Simulation summary

Q: What does binary-encounter-Bethe (BEB) theory on Hartree-Fock orbitals with an ωB97M-V threshold give for gaseous GeMe2(vinyl) (name: dimethyl(vinyl)germanium) (remark: not checked against measurements)?
A: The ⟨σ_ion v⟩ for Maxwellian electrons at kT_e = 2 eV is 8e-16 m³/s, the ⟨σ_ion v⟩ for Maxwellian electrons at kT_e = 3 eV is 4.5e-15 m³/s, the ⟨σ_ion v⟩ for Maxwellian electrons at kT_e = 5 eV is 2.4e-14 m³/s and the ⟨σ_ion v⟩ for Maxwellian electrons at kT_e = 10 eV is 1.1e-13 m³/s.

Q: What does RPBE ΔSCF on r²SCAN+rVV10 geometries give for a Cr atom (in C4CrO4; bonded to 4 C, and to 3 Ir of the surface) of reacted Cr(CO)6 (split into C4CrO4 (on Ir) and 2 × CO (on Ir)) on Ir(111) (clean surface) (coverage 0.98 × 10¹⁴ cm⁻²) (remark: its lab check passed, but had no case like this; its calibration, in a metal, may not carry over; other products may be lower; less sure for a transition metal in a compound)?
A: The Cr 2p3/2 binding energy (referenced to the Fermi level, calibrated to one measured line) is 573.84 eV.